Calculated properties

* W$_2$MoSi$_6$ [C222, #21], (001) surface plane, film thickness 13.2 Å: r2SCAN meta-GGA electron work function 4.2 eV
* Sn2Ge6S3Se5 [Pm], sheet, 2 layers: rev-vdW-DF2 (remark: doubtful) cleavage energy E$_{cl}$ 0.4 J m-2
* low-temperature argyrodite Ag$_8$SnSe$_6$, point defect Co$_{\mathrm{Ag}}$ (site 3 of 5), 1 out of 16: DFT (PBE) cell length a 8.062 Å, lattice constant b 7.849 Å, unit-cell edge length c 11.17 Å, mean dopant-site bond length (CN = 2) 2.415 Å, lattice volume change on a per-atom basis -2.046 %
* cubic BN, point defect Si$_{\mathrm{B}}$, 1 out of 27: DFT (PBE) (remark: doubtful) M$_{tot}$ per cell 0.332 Bohr magnetons, highest spin moment of any atom 0.010 Bohr magnetons
* CuAu-ordered GaAlN2 [P-4m2], neutral N vacancy, 32-atom cell, from the pure elements: DFT (PBEsol) (remark: doubtful: it includes the strain energy of another functional's geometry) formation enthalpy 4.6 eV
* Ba$_2$CaPbTi$_4$O$_{12}$ [I4mm, #107]: r2SCANh computed VBM–CBM gap 3.0 eV
* Nb5TeSeS2 [Cm]: DFT (PBEsol) D(E) averaged from about 0.4 eV below to about 0.4 eV above E$_F$ 0.546 states/eV per atom, formation energy referenced to the C2/m phases of Nb$_5$Se$_2$S$_2$ and Nb$_5$Te$_2$S$_2$ 6.394 meV/atom
* MnSb [P63/mmc], (10-10) surface, 10.3 Å film: DFT (PBEsol) D(E) averaged from about 0.2 eV below to about 0.2 eV above E$_F$ 0.591 states/eV per atom, spin polarisation near the Fermi level 5.23 %, highest spin moment of any atom 3.250 Bohr magnetons
* bcc Fe [Im-3m], (001) surface, 7.1 Å film: DFT (PBE) nearest-neighbor distance averaged over all atoms 2.453 Å, slab thickness between the outermost nuclei 5.716 Å, min. internuclear distance 2.445 Å
* In3TeSeS [Cm]: PBE+D3(BJ) (remark: doubtful) hole effective mass m$_h$* harmonically averaged over directions 0.501 m0
* C54 TiGe2 [Fddd], (010) surface, 10.7 Å film: DFT (PBEsol) computed VBM–CBM gap 0.0 eV; vs measured: bulk TiGe2 (Fddd): band gap = 0 eV (metallic, no gap)
* CdHg$_2$S$_3$ [P3m1, #156], (11$\bar{2}$0) surface plane, film thickness 6.3 Å: DFT (PBE) computed VBM–CBM gap 1.1 eV
* CdZnSSe [P3m1, #156], point defect V$_{\mathrm{Cd}}^{×}$ (next to 3 S and 1 Se), 32-atom supercell, elemental reference states: DFT (PBE) formation enthalpy 3.4 eV
* TaSiC$_2$ [P6$_3$mc, #186], (11$\bar{2}$0) surface plane, film thickness 4.8 Å: DFT (PBEsol) nearest-neighbor distance averaged over all atoms 1.879 Å, slab thickness between the outermost nuclei 3.293 Å, min. internuclear distance 1.791 Å
* MoCoSi [F$\bar{4}$3m, #216]: SevenNet-0 (machine-learned potential) VRH shear modulus G 24.66 GPa, Young's modulus (Voigt–Reuss–Hill average) 70.79 GPa, second-order elastic constant C$_{11}$ 243.2 GPa, second-order elastic constant C$_{12}$ 153.6 GPa, second-order elastic constant C$_{44}$ 16.14 GPa, ν (Hill average) 0.436
* Ta$_2$NbWO$_8$ [Pmmm, #47]: DFT (PBEsol) (remark: doubtful: the cell and its end members may not have kept one structure) formation energy referenced to the Pmmm phases of TaNbO$_4$ and TaWO$_4$ 5.454 meV/atom
* Lu$_2$TaAsO$_8$ [Cm, #8]: MACE-MPA-0 (machine-learned potential) cell volume per atom 12 A^3/atom
* InSb$_3$Te$_6$ [Cm, #8]: PBE+D3(BJ) cell volume per atom 31 A^3/atom
* AgBiO$_2$ [Pmc2$_1$, #26]: DFT (PBE) (remark: doubtful) lowest zone-centre optic mode frequency (negative when imaginary) -77.51 cm⁻¹, mean clamped-ion dielectric constant 8.293, n$_∞$ (orientational average) 2.880
* scheelite-type RbTcO$_4$, (001) surface plane, film thickness 13.1 Å: MS2 computed lowest direct bandgap 3.780 eV
* Ru3Pt [Pm-3m], (111) surface, 4.4 Å film: DFT (PBE) electron work function 5.3 eV
* Sb$_2$S$_3$, two-dimensional (2D) nanosheet: DFT-LDA E$_{vac}$ − E$_{VBM}$ 6.2 eV
* Pb4SnSe5 [I4/mmm]: PET-OMAD-S (machine-learned potential) cell volume per atom 28 A^3/atom
* α-NaFeO2-type KBiS$_2$, (11$\bar{2}$0) surface plane, film thickness 6.2 Å: DFT (PBE) surface energy γ 0.5 J m-2
* ZrAsBr [P3m1, #156], two-dimensional (2D) nanosheet, 1 layer thick: MACE-MPA-0+D3(BJ) (machine-learned potential) cleavage energy E$_{cl}$ 0.6 J m-2
* PbSi$_5$C$_6$ [Cm, #8]: PET-MAD-S 1.6 (machine-learned potential) cell volume per atom 12 A^3/atom
* Zn$_3$SeTe$_2$ [P3m1, #156], point defect Se$_{\mathrm{Te}}^{×}$ (site 2 of 4), calculated in a cell of 36 atoms: DFT (PBE) computed widest DOS gap near the Fermi level E$_F$ 0.571 eV, computed electronic gap between occupied and empty levels 0.571 eV
* InBF$_4$ [Pnma, #62], point defect S$_{\mathrm{F}}$ (site 3 of 3), 1 out of 16: DFT (PBE) computed widest DOS gap near the Fermi level E$_F$ 1.592 eV, computed electronic gap between occupied and empty levels 0.000 eV
* Ge$_9$Sn$_2$Si [Cm, #8]: DFT-LDA D$_{calc}$ 5.361 g/cm^3, nearest-neighbor distance averaged over all atoms 2.439 Å, cell length a 7.039 Å, lattice constant b 12.20 Å, unit-cell edge length c 7.034 Å, conventional unit cell angle β 109.5 deg
* InAlO$_3$ [R3c, #161]: DFT-LDA (remark: doubtful: it includes the strain energy of another functional's geometry) ΔE$_f$ -2.7 eV atom⁻¹
* ordered Mg$_{0.5}$Zn$_{0.5}$O [R$\bar{3}$m, #166], point defect V$_{\mathrm{Mg}}^{×}$, -1.5% biaxial strain in the (0001) plane (cubic {111}), 28-atom supercell: r2SCAN+D4 M$_{tot}$ per cell 2 Bohr magnetons, highest spin moment of any atom 0.182 Bohr magnetons
* Zr$_3$SeS$_5$, two-dimensional (2D) nanosheet: DFT (PBEsol) nearest-neighbor distance averaged over all atoms 2.562 Å, vertical distance between the top and bottom atoms 3.071 Å, cell length a 6.321 Å, average bond length from Se to its 3 closest atoms 2.685 Å, average bond length from S to its 3 closest atoms 2.548 Å